## ScI3 adsorbed on Al/Sc-terminated Al3Sc(111) precovered with 5.2 I per nm², 1.16 nm² cell
RPBE//rev-vdW-DF2 results
remark: the same calculation in rev-vdW-DF2 missed its lab check on clean surfaces; an adsorbed state may be short-lived
adsorption energy (negative if bound): 1.27 eV
change in adsorption energy from the clean surface (positive if weaker): 3.48 eV

## SiH2I2 adsorbed on Co/Si-terminated CoSi(100) precovered with 5.1 I per nm², 1.17 nm² cell
rev-vdW-DF2 results
remark: this method missed its lab check on clean surfaces; it may split as it lands; the search may have missed a lower arrangement of the layer
adsorption energy (negative if bound): -0.38 eV

## IrCl3 adsorbed on Ir(111) precovered with 7.8 CO per nm², 1.03 nm² cell
optB88-vdW//rev-vdW-DF2 results
remark: the same calculation in rev-vdW-DF2 missed its lab check on clean surfaces; the layer rearranges into a higher form than its reference, and a lower one may exist
adsorption energy (negative if bound): -3.29 eV

## trisilylamine adsorbed on amorphous HfO2 with 6.7 F per nm², coverage 0.84 per nm², intact
ωB97M-V//r2SCAN+rVV10 results
remark: not checked against measurements; one small patch, and a learned potential made the glass; the surface is metastable, as it has a lower form
adsorption energy (negative if bound): -1.21 eV

## aniline adsorbed on AlN(0001), with OH on three in four of the top Al atoms and H2O on the rest, coverage 1.00 per nm², intact
rev-vdW-DF2//r2SCAN+rVV10 results
remark: not checked against measurements; the slab has an unscreened polarization field; the surface is metastable, as it has a lower form
adsorption energy (negative if bound): -0.62 eV

## Al(C2H5)3 adsorbed on Al/Ir-terminated IrAl(110) precovered with 3.9 C2H5 per nm², 1.02 nm² cell
rev-vdW-DF2 results
remark: this method missed its lab check on clean surfaces; an adsorbed state may be short-lived; it may split as it lands
adsorption energy (negative if bound): -1.04 eV

## SiH3Cl on the Si-terminated (112) surface of tetragonal MoSi2 bearing 2.4 (CH3)3CN species per nm², supercell area of 1.65 nm²
optB88-vdW//rev-vdW-DF2 results
remark: the same calculation in rev-vdW-DF2 missed its lab check on clean surfaces
adsorption energy (negative if bound): -0.45 eV

## clean amorphous Al2O3 with adsorbed BCl3, 0.90 intact molecules per nm²
r2SCAN+rVV10 results
remark: not checked against measurements; one small patch, and a learned potential made the glass; at best metastable, as a reacted form is lower in r2SCAN+rVV10; a bond of the surface opens
adsorption energy (negative if bound): -2.11 eV

## O2 adsorbed on a fluorinated anatase TiO2(001) surface with 4.7 F per nm² in terminal (singly coordinated) sites, 0.78 intact molecules per nm²
RPBE-D3//r2SCAN+rVV10 results
remark: not checked against measurements; the real surface's reconstruction is left out
adsorption energy (negative if bound): -0.11 eV

## acetic acid adsorbed on GaN(10-10), with one F on each top Ga and one H on each top N, 1.01 intact molecules per nm²
HSE06-D3//r2SCAN+rVV10 results
remark: not checked against measurements
adsorption energy (negative if bound): -0.95 eV

## O3 adsorbed on α-cristobalite SiO2(101) with 4.9 OCH3 per nm², coverage 0.61 per nm², intact
r2SCAN+rVV10 results
remark: not checked against measurements; at best metastable, as a reacted form is lower in r2SCAN+rVV10
adsorption energy (negative if bound): -0.27 eV

## O3 adsorbed on Cu(100), with half a layer of Cl in fourfold hollows (c(2×2)), coverage 0.99 per nm², intact
r2SCAN+rVV10 results
remark: not checked against measurements; at best metastable, as a reacted form is lower in r2SCAN+rVV10; a bond of the surface opens
adsorption energy (negative if bound): -0.68 eV

## Hf(NEtMe)4 adsorbed on bare wurtzite ZnO(10-10), 0.54 intact molecules per nm²
r2SCAN+rVV10 results
remark: not checked against measurements
adsorption energy (negative if bound): -3.88 eV

## Ti(C6H6)2 on Ti-covered, Si-terminated TiSi2(111) (C54 phase, Ti coverage 17.6 nm⁻²), supercell area of 1.82 nm²
rev-vdW-DF2 results
remark: this method missed its lab check on clean surfaces; it may split as it lands
adsorption energy (negative if bound): -3.45 eV
change in adsorption energy from the clean surface (positive if weaker): -2.39 eV

## Mo((CH3)3CN)2(N(CH3)2)2 adsorbed on Mo(321) precovered with 7.8 H per nm², supercell area of 1.67 nm²
optB88-vdW//rev-vdW-DF2 results
remark: the same calculation in rev-vdW-DF2 missed its lab check on clean surfaces
adsorption energy (negative if bound): -4.07 eV

## CO* on Si-terminated NiSi2(111) precovered with 15.6 Si*/nm², supercell area of 1.15 nm²
rev-vdW-DF2 results
remark: this method missed its lab check on clean surfaces
adsorption energy (negative if bound): -0.11 eV

## Al(N(CH3)2)3 adsorbed on Al/Ni-terminated NiAl(110) precovered with 3.7 PF3 per nm², 1.64 nm² cell
RPBE//rev-vdW-DF2 results
remark: the same calculation in rev-vdW-DF2 missed its lab check on clean surfaces; the layer rearranges into a higher form than its reference, and a lower one may exist
adsorption energy (negative if bound): 2.10 eV
change in adsorption energy from the clean surface (positive if weaker): 2.85 eV

## SiMe2(NMe2)2 adsorbed on bare hexagonal La2O3(0001), 0.83 intact molecules per nm²
r2SCAN+rVV10 results
remark: not checked against measurements
adsorption energy (negative if bound): -1.15 eV

## HBr adsorbed on GaAs(100)-(2×2), ending in As-S pairs, coverage 0.78 per nm², intact
RPBE-D3//r2SCAN+rVV10 results
remark: not checked against measurements
adsorption energy (negative if bound): -0.38 eV

## TiI4 adsorbed on Al-terminated γ-TiAl(110) precovered with 3.7 CH3CH(CH2)CH3 per nm², supercell area of 1.37 nm²
RPBE//rev-vdW-DF2 results
remark: the same calculation in rev-vdW-DF2 missed its lab check on clean surfaces; the surface itself rearranges; an adsorbed state may be short-lived; may include a further rebuilding of the surface
adsorption energy (negative if bound): 1.10 eV

## SiH2Cl2 on the Si-terminated (112) surface of tetragonal WSi2 bearing 4.8 CH3 species per nm², supercell area of 1.24 nm²
RPBE//rev-vdW-DF2 results
remark: the same calculation in rev-vdW-DF2 missed its lab check on clean surfaces
adsorption energy (negative if bound): 0.19 eV
change in adsorption energy from the clean surface (positive if weaker): 0.02 eV

## ZrCp(NMe2)3 adsorbed on bare bixbyite Y2O3(111), 0.52 intact molecules per nm²
rev-vdW-DF2//r2SCAN+rVV10 results
remark: not checked against measurements
adsorption energy (negative if bound): -2.41 eV

## CH4 adsorbed on hydroxylated monoclinic ZrO2(001), with 7.5 bridging OH per nm², coverage 0.93 per nm², intact
rev-vdW-DF2//r2SCAN+rVV10 results
remark: not checked against measurements
adsorption energy (negative if bound): -0.18 eV

## Cu(hfac)(vtms) adsorbed on Al-terminated θ-CuAl2(001) precovered with 1.6 hfac per nm², 1.83 nm² cell, hfac: hexafluoroacetylacetonate, vtms: vinyltrimethylsilane, SiC5H12
rev-vdW-DF2 results
remark: this method missed its lab check on clean surfaces; the surface itself rearranges; the layer rearranges into a higher form than its reference, and a lower one may exist
adsorption energy (negative if bound): -2.50 eV

## octafluorocyclobutane adsorbed on fluorinated bixbyite In2O3(111), with 3.4 bridging F per nm², 0.56 intact molecules per nm²
HSE06-D3//r2SCAN+rVV10 results
remark: not checked against measurements
adsorption energy (negative if bound): -0.42 eV

## BCl3 on the bare niobium (110) surface, 0.81 intact molecules per nm²
rev-vdW-DF2 results
remark: the same calculation in r2SCAN+rVV10 missed its lab check; at best metastable, as a reacted form is lower in r2SCAN+rVV10
adsorption energy (negative if bound): -2.26 eV

## cyclo[CH2CH2CH2CHCH](ads) on Rh(100)
optB88-vdW//rev-vdW-DF2 results
remark: the same calculation in rev-vdW-DF2 missed its lab check
adsorption energy (negative if bound): -1.51 eV
formation energy (against CH4(g) and H2(g)): 3.29 eV

## SiH2Cl2 adsorbed on Si-terminated PtSi(011) (axes b < a < c) precovered with 6.3 Cl per nm², 1.58 nm² cell
optB88-vdW//rev-vdW-DF2 results
remark: the same calculation in rev-vdW-DF2 missed its lab check on clean surfaces; the surface itself rearranges
adsorption energy (negative if bound): -0.41 eV
change in adsorption energy from the clean surface (positive if weaker): 0.05 eV

## AlH2(acac) adsorbed on Al/Ru-terminated RuAl(110), acac: acetylacetonate
RPBE//rev-vdW-DF2 results
remark: the same calculation in rev-vdW-DF2 missed its lab check
adsorption energy (negative if bound): -2.87 eV
formation energy (against Al(s), CH4(g), H2O(g) and H2(g)): 2.31 eV

## RuCp2 adsorbed on Ru(10-15) precovered with 8.9 O per nm², supercell area of 1.69 nm²
RPBE//rev-vdW-DF2 results
remark: the same calculation in rev-vdW-DF2 missed its lab check on clean surfaces; the layer rearranges into a higher form than its reference, and a lower one may exist; an adsorbate's ring lies on the surface, and has nearly left its metal; the layer has a lower arrangement that the search missed; the search may have missed a lower arrangement of the layer
adsorption energy (negative if bound): 1.15 eV

## O2(ads) on freestanding ML-MoSe2, 0.66 intact molecules per nm²
RPBE-D3//r2SCAN+rVV10 results
remark: not checked against measurements; at best metastable, as a reacted form is lower in r2SCAN+rVV10
adsorption energy (negative if bound): -0.09 eV

## atomic I coadsorbed with a pre-existing Br adlayer (7.4 atoms nm⁻²) on Si-terminated Mo3Si(110), supercell area of 1.35 nm²
RPBE//rev-vdW-DF2 results
remark: the same calculation in rev-vdW-DF2 missed its lab check on clean surfaces; the layer rearranges into a higher form than its reference, and a lower one may exist
adsorption energy (negative if bound): -0.50 eV
change in adsorption energy from the clean surface (positive if weaker): 1.53 eV